Simulation summary

Q: What does r²SCAN give for AlBa$_{2}$Co (#160)?
A: The minimum optical phonon frequency ω$_{min}$ at the Γ point (imaginary modes negative) is 36.08 cm^-1.

Task: estimate the LDA result for As2SSe2 (R-3m).
Answer: minimum optical phonon frequency ω$_{min}$ at the Γ point (imaginary modes negative) 67.44 cm^-1